compound & space group & case & theory & remark & result \\
\hline
reaction Ru(acac)2(CO)2* + H* → Ru(acac)(CO)2* + Hacac* on Ru(10-15) & - & Hacac: acetylacetone (enol), acac: acetylacetonate & harmonic transition-state theory on optB88-vdW//rev-vdW-DF2 & the same calculation in rev-vdW-DF2 missed its lab check on barriers; a lower path, on which other bonds change too, may exist; only an estimate, as no saddle converged & log10 of the forward rate constant in s⁻¹ (200 °C, per site at unit coverages) 7.7; log10 of the forward rate constant in s⁻¹ (300 °C, per site at unit coverages) 8.8; log10 of the forward rate constant in s⁻¹ (400 °C, per site at unit coverages) 9.7; log10 of the backward rate constant in s⁻¹ (300 °C, per site at unit coverages) -9.9 \\
low quartz (SiO2) & - & N_O, charge-state-specific ground-state geometry & HSE06 & not checked against measurements & transition level above valence band (0/-1) 3.73 eV \\
gas-phase dissociation WCl5(NHMe2)⁺ → WCl4(NHMe2) + Cl⁺ & - & - & ωB97M-V//ωB97X-D3(BJ) & not checked against measurements; far from the other functionals & dissociation energy at 0 K 7.33 eV \\
β-ZrF4(-111) & - & reaction Zr* + 4 F* + 2 pyridine(g) → Zr vacancy + ZrF4(py)2(g) (py = pyridine) at a top Zr atom (originally bonded to 6 F), 1.80 nm² cell & rev-vdW-DF2//r²SCAN+rVV10 & not checked against measurements & overall reaction energy per atom removed 0.12 eV \\
amorphous HfO2 with no terminating surface groups & - & (dimethylamino)trimethylsilane adsorbed, 1.19 nm² periodic slab model & transition-state theory on optB88-vdW//r²SCAN+rVV10 & not checked against measurements; one patch of a glass that a learned potential made & Arrhenius activation energy of molecular desorption (250 °C) 1.62 eV; log10 of the rate constant of molecular desorption in s⁻¹ (150 °C) -0.3; log10 of the rate constant of molecular desorption in s⁻¹ (250 °C) 3.4; log10 of the rate constant of molecular desorption in s⁻¹ (350 °C) 5.9; log10 of the rate constant of molecular desorption in s⁻¹ (450 °C) 7.7 \\
InP & F-43m, No. 216 & Cu interstitial at a (110) APB, with an in-plane translation away from the ideal structure, q = +1 & r2SCAN & not checked against measurements; the reference site may not be converged & segregation energy (on the lowest site in the fault, negative if bound) 0.003 eV; segregation energy (on the lowest site near the fault, negative if bound) -0.004 eV \\
In-Ga-Zn oxide (amorphous, 10:1:1 metal atomic ratio) & - & O atom (neighbours Zn at 1.99 Å (which has 4 O), In at 2.17 Å (5 O), In at 2.28 Å (6 O), In at 2.38 Å (6 O); 2.6 Å from the defect) at an O vacancy (charge +2; the missing O was bonded to 3 In; nearest metals In at 2.4 Å, In at 2.6 Å, In at 2.9 Å, In at 2.9 Å and Zn at 3.2 Å) & r2SCAN & such values missed their lab check; a learned potential made the glass & quadrupole coupling C_Q of ¹⁷O 2.48 MHz; field-gradient asymmetry η 0.60 \\
Zr_S in free-standing monolayer 1T-ZrS2 & - & - & rev-vdW-DF2 & a further charge may be stable & most stable charge with Fermi level in mid gap 1 e \\
TaSi2 & P6_222, No. 180 & vacancy-mediated gold diffusion, substitutional on the Si site, paired with V_Si & PBEsol on r²SCAN geometries & the same calculation in r2SCAN missed its lab check & activation energy of diffusion at a fixed vacancy concentration 0.86 eV \\
ZB Al0.75Sc0.25N containing zirconium dopants on 12.5% of cation sites and compensating cation vacancies at a site fraction of 4.17% & - & stress-free, Al28Sc12Zr6N48 SQS supercell, one configuration & r2SCAN & not checked against measurements & lattice constant a 4.592 Å \\
imidazole adsorbed on amorphous Al2O3 with 7.2 OH per nm² & - & 0.90 intact molecules per nm² & r²SCAN+rVV10 & one small patch, and a learned potential made the glass; the surface is metastable, as it has a lower form & net Bader charge on the adsorbate 0.03 e; vacuum level shift on adsorption -1.30 eV \\
amorphous-phase Ga2O3 & - & O atom (bonded to 3 Ga; 3.93 Å from the defect) at interstitial H (charge -1; as H on metal; nearest metals Ga at 1.7 Å, Ga at 1.8 Å, Ga at 2.6 Å, Ga at 3.2 Å and Ga at 3.4 Å) & HSE06 on r²SCAN geometries & such values missed their lab check; a learned potential made the glass; usually not the lowest form at this charge & quadrupole coupling C_Q of ¹⁷O 5.95 MHz \\
tetragonal (P42/nmc) HfO2 with Al on 6.25% of the cation sites and compensating vacancies on 1.56% of the O sites & - & clamped to the polar phase's (111) plane at +2% biaxial strain, in its own lowest orientation, one quasi-random Hf30Al2O63 cell & LDA & the same calculation in r2SCAN+rVV10 missed its lab check; the tetragonal cell is distorted, and is tetragonal only on average & mean static permittivity (at fixed strain) 32.3; static permittivity normal to the film (at fixed strain, with its fourfold axis at about 55° to the film's normal) 26.9; lowest principal static permittivity (at fixed strain) 22.0; middle principal static permittivity (at fixed strain) 30.3; highest principal static permittivity (at fixed strain) 44.7 \\
gas-phase reaction ZrCp2Cl2 → ZrCp2Cl + Cl & - & - & RPBE//PBE0-D3(BJ) & not checked against measurements & reaction enthalpy at 298 K 384.9 kJ/mol \\
wurtzite InN & P63mc & P on In's site, charge +2 & HSE06 & - & on-site force constant of P (softest direction) 31.5 eV/Å²; on-site force constant of P (intermediate direction) 31.7 eV/Å²; on-site force constant of P (stiffest direction) 31.7 eV/Å² \\
TaN & P-6m2 & randomly placed N vacancies, 5.9 per 100 lattice sites, or 12% of the N sites, atoms at rest, averaged over directions & PBEsol + Kubo-Greenwood & not checked against measurements; over 15% unsure, as the sampled cells differ; unreliable and perhaps mostly an artifact, as the method gives even the perfect crystal a sizable resistivity; the host has few or slow carriers, so it may be off severalfold & residual resistivity 670 μΩ cm; residual resistivity per defect concentration 110 μΩ cm per % of sites \\